With PBE+U, we obtain for AlInGa2Zn2O8 in C2/m a volume per atom of 11.1 A^3/atom.
Calculations on HfSnO4 in Cmmm with PBEsol yield a volume per atom of 12.4 A^3/atom.
Calculations on InGaP2 in P3m1 with PET-MAD-S 1.6 (machine-learned potential) yield a volume per atom of 23.0 A^3/atom.
With SevenNet-l3i5 (machine-learned potential), we obtain for Sr2HfZrO6 in I4/m a volume per atom of 14.2 A^3/atom.
Calculations on Ni2Cu3 in I4/mmm with EAM (force field) yield a volume per atom of 11.6 A^3/atom.
Calculations on CoCu2 in I4/mmm with PET-OMat-S (machine-learned potential) yield a volume per atom of 11.5 A^3/atom.
With PBEsol, we obtain for GaLu3O6 in R3 a volume per atom of 12.2 A^3/atom.
With SevenNet-0 (machine-learned potential), we obtain for Ta2BP in R-3m a volume per atom of 14.4 A^3/atom.